| Formula | Symmetry | Case | Functional | Remark | Result |
|---|---|---|---|---|---|
| Sn$_2$SiGeS$_8$ | C2 | - | r²SCAN+rVV10 | - | theoretical E$_g$ 2.0 eV |
| PtHfSe$_3$Te | P3m1 | Ti substitutional on Hf, substituted fraction x = 1/4 | PBE+D3(BJ) | - | substitution energy 0.8 eV |
| osmium | P6$_3$/mmc | with +1.5% equibiaxial strain applied parallel to (0001) | PBE | - | density of states within about 0.4 eV of the Fermi energy 0.607 states/eV per atom |
| monoclinic AlGaO$_3$ (100) | - | 11.9 Å thick film | PBE | - | specific surface energy 0.4 J/m^2 |
| Ge$_3$Si$_3$N$_8$ | P$\bar{6}$ | Sb substitutional on Ge, substituted fraction x = 1/6 | PBE | doubtful | net spin magnetisation per cell 0.333 μB; highest spin moment of any atom 0.064 μB |
| ScGaAl2Se6 | R3 | neutral Xe interstitial defect (Xe_i), 40-atom supercell, elemental reference states | PBEsol | - | E$_f$ 4.7 eV |
| lithium nitride hydride (110) | I4$_1$/a | 5.1 Å thick film | PBE+D2 | - | E$_{vac}$ − E$_{VBM}$ 3.3 eV |
| YCI | - | neutral I vacancy in a sheet, 24-atom simulation cell, with respect to the elemental phases | LDA | - | E$_f$ 3.3 eV |
| SnPb$_4$MgSe$_2$S$_4$ | Pm | - | PET-OMAD-S (machine-learned potential) | - | Hill-averaged shear modulus G$_H$ 25.34 GPa; VRH Young's modulus 65.52 GPa; highest zone-center phonon frequency of the computed cell 228.7 cm⁻¹; energy of mixing ΔE$_{mix}$ (reference states: MgPb$_4$SnS$_6$ and MgPb$_4$SnSe$_6$, both in space group P2/m) 5.162 meV per atom |
| AlGa$_3$O$_6$ | R3 | neutral O vacancy (site 1 of 2), 40-atom simulation cell, with respect to the elemental phases | r²SCAN+D4 | - | E$_f$ 5.5 eV |
| chromium silicon telluride | - | neutral Si antisite on the Cr site in a sheet, 30-atom simulation cell, with respect to the elemental phases | revPBE | doubtful: it includes the strain energy of another functional's geometry | E$_f$ 1.1 eV |
| Ta2NbGe6 | C222 | As substituting for Ge (next to 5 Ge, 3 Nb and 2 Ta), 1 in 24 | PBEsol | - | density of states within about 0.4 eV of the Fermi energy 0.349 states/eV per atom |